Computed values

Compound, Case, Functional, Remark, Result
α-quartz SiO2(10-10) with 7.6 vicinal silanols per nm², "etch step (*O)2SiF2 + HF(g) + H2O(g) → (*O)SiF3 + *OH + H2O(g) (HF breaking the Si-O back bond, with H2O as the proton's relay; once the site has reacted with 1 HF), 1.31 nm² cell", r²SCAN+rVV10, this method missed its lab check on barriers; a lower path may exist, activation barrier (from the adsorbed state) 1.07 eV; transition-state energy (relative to the separated reactants) -0.25 eV; reverse barrier (from the adsorbed products) 0.21 eV
bare GaAs(110) slab, "etch step (*As)2(*AsH)GaCl → the surface without it + GaCl(g) (GaCl leaving; once the site has reacted with 1 HCl), simulation box with 1.35 nm² in-plane area", RPBE//r²SCAN+rVV10, not checked against measurements; a spin crossing wasn't calculated; a structure isn't fully relaxed; it's only for a move to another site; the saddle may be that of another motion, activation barrier 2.13 eV; reverse barrier (from the adsorbed products) 1.12 eV
"hydroxylated m-HfO2(-111) (2.3 terminal OH nm⁻², 2.3 bridging OH nm⁻²)", "reaction O-H* + CoCp2 → O-Co(C5H5)* + CpH (first ligand exchange), slab model with a 1.31 nm² lateral cell", rev-vdW-DF2//r²SCAN+rVV10, r2SCAN+rVV10 missed its lab check on barriers; a higher saddle may lie on the way; a spin crossing wasn't calculated; the barrier may be largely the molecule's release from another site, "activation barrier (from the adsorbed state) 1.23 eV; transition-state energy (relative to the separated reactants) 0.42 eV; reverse barrier (from the adsorbed products) 0.32 eV; overall barrier (largest rise from any state to a later one, desorption included) 1.53 eV"
β-Si3N4(0001) with 6.0 NH2 and 6.0 NH per nm², "reaction N-H* + AlMeCl2 → N-AlCl2* + CH4 (first ligand exchange), 1.50 nm² cell", HSE06-D3(BJ)//r²SCAN+rVV10, r2SCAN+rVV10 missed its lab check on barriers, activation barrier (from the adsorbed state) 1.67 eV; transition-state energy (relative to the separated reactants) -0.54 eV; reverse barrier (from the adsorbed products) 1.04 eV
"Si0.5Ge0.5(100), with OH on each dimer's Si and H on its Ge, on alternate sides of the row", "reaction O-H* + AlMe3 → O-AlMe2* + CH4 (first ligand exchange), 1.22 nm² cell", RPBE//r²SCAN+rVV10, r2SCAN+rVV10 missed its lab check on barriers; one random arrangement of the alloy, activation barrier (from the adsorbed state) 0.49 eV; transition-state energy (relative to the separated reactants) 0.29 eV; reverse barrier (from the adsorbed products) 1.70 eV
"4H-polytype SiC, (000-1) surface with bilayer steps, remaining dangling bonds terminated by H", "reaction SiH2Cl* + H* → SiH2* + HCl(g) (elimination from an adsorbed fragment; the group's Cl leaves with the other site's H, and its Si atom bonds to that site) at an atom of a step's edge and a top atom bonded to it (Si-SiH2Cl and C-H), slab model with a 2.62 nm² lateral cell", HSE06-D3(BJ)//r²SCAN+rVV10, not checked against measurements, "activation barrier 2.88 eV; reverse barrier (from the adsorbed products) 0.15 eV; overall barrier (largest rise from any state to a later one, desorption included) 3.08 eV"
"Si(100)-(2×1), with one Cl on each dimer atom", "etch step (*Ge)2(*SiCl)SiCl + Cl(g) → (*Ge)(*SiCl)SiCl2 + *Ge• (Cl• breaking the Si-Ge back bond, from the Si side; Ge in place of two of the site's Si neighbours), 1.18 nm² cell", RPBE//r²SCAN+rVV10, r2SCAN+rVV10 missed its lab check on barriers; semilocal DFT tends to lower or remove radicals' barriers; the saddle covers only part of the step; the saddle may be that of another motion, activation barrier (from the adsorbed state) 0.22 eV; overall barrier (largest rise from any state to a later one) 0.22 eV
SrO termination of the clean tetragonal SrTiO3(001) surface, "etch step CH2F2(g) → CH2F (on 1 O and 1 Sr) + F (on 2 Sr), with the surface's Ti-O and Sr-O parted (CH2F2 breaking its C-F bond), periodic surface cell, 1.21 nm² in area", HSE06-D3(BJ)//r²SCAN+rVV10, not checked against measurements, activation barrier (from the adsorbed state) 2.16 eV; transition-state energy (relative to the separated reactants) 1.63 eV; reverse barrier 3.96 eV
bare Ge(001)-2×1 surface, "reaction Sn (second layer) + Ge (top layer) → Sn (top layer) + Ge (second layer) (direct exchange between the top two layers; the two bonded atoms swap places directly, with no adatom or vacancy to help), slab model with a 2.56 nm² lateral cell", RPBE//r²SCAN+rVV10, not checked against measurements; a bare dimer is flat rather than buckled in some state; a structure isn't fully relaxed; its electronic state is in doubt, activation barrier (largest rise from a minimum to a saddle) 1.02 eV; reverse barrier (largest rise from a minimum to a saddle) 1.25 eV
clean GaN(000-1)-2×2 with Ga adatoms, "reaction PH3(g) → PH2* + H* (dissociative adsorption; PH2 goes to the Ga adatom and H to the N rest atom) at an adatom and the nearest rest atom (bare Ga and bare N), 1.05 nm² cell", r²SCAN+rVV10, this method missed its lab check on barriers; no saddle was found, activation barrier (from the start of the path) 0.00 eV
unpassivated Pt(111) surface, "reaction Me* + H* → CH4 (ligand's removal by adsorbed hydrogen; following CH4 → Me* + H*), slab model with a 1.07 nm² lateral cell", r²SCAN+rVV10, not checked against measurements; its electronic state is in doubt, activation barrier 0.85 eV; reverse barrier (from the adsorbed products) 0.62 eV
"(001)-(2×1) surface of Ge, clean away from the reaction site", "reaction SbH* → Sb* + H* (decomposition of an adsorbed fragment; the group's H moves to a surface Ge atom that is three or more bonds from its site) bridging neighbouring atoms of two dimers in one row (Ge and Ge), slab model with a 2.56 nm² lateral cell", HSE06-D3(BJ)//r²SCAN+rVV10, r2SCAN+rVV10 missed its lab check on barriers, activation barrier 1.36 eV; reverse barrier 1.70 eV
clean (110) InP, "reaction Zn(C2H5)2(g) → ZnC2H5* + C2H5* (dissociative adsorption; ZnC2H5 goes to the P atom and C2H5 to the In atom) at two top atoms that face each other across a trough (bare In and bare P), simulation box cross-sectional area: 1.47 nm2", RPBE//r²SCAN+rVV10, r2SCAN+rVV10 missed its lab check on barriers, activation barrier (from the adsorbed state) -0.14 eV; transition-state energy (relative to the separated reactants) 0.21 eV; reverse barrier 0.31 eV; overall barrier (largest rise from any state to a later one) 0.36 eV
unpassivated Cu(110) surface, "reaction WCl5 → WCl4* + Cl* (dissociative adsorption), slab model with a 1.08 nm² lateral cell", r²SCAN+rVV10, this method missed its lab check on barriers, activation barrier (from the adsorbed state) 0.17 eV; transition-state energy (relative to the separated reactants) -4.03 eV; reverse barrier 0.03 eV
OH-terminated anatase TiO2(001) with 4.7 terminal OH groups per nm², "reaction O-H* + Ti(OMe)4 → O-Ti(OMe)3* + MeOH (first ligand exchange), slab model with a 1.28 nm² lateral cell", HSE06-D3(BJ)//r²SCAN+rVV10, r2SCAN+rVV10 missed its lab check on barriers; a higher saddle may lie on the way, "activation barrier (from the adsorbed state) 0.85 eV; transition-state energy (relative to the separated reactants) -1.46 eV; reverse barrier (from the adsorbed products) 0.03 eV; overall barrier (largest rise from any state to a later one, desorption included) 1.02 eV"
amorphous GeS2, "reaction S-S + NH3 → S-NH2 + H-S of one molecule with one S-S bond, at one 2.06 Å bond picked as typical, with the attacked S bonded to 1 S and 1 Ge, and the leaving S to 1 S and 1 Ge at an angle of 94° to the bond", r²SCAN on r²SCAN+rVV10 geometries, "barely checked against measurements; a learned potential made the glass; other bonds change too; probably about 0.2 eV too low, to judge by coupled cluster on molecules; the highest of 2 saddles; includes the molecule's move from another atom, where it may react more easily", activation barrier (from the molecule's lowest state beside the bond) 2.16 eV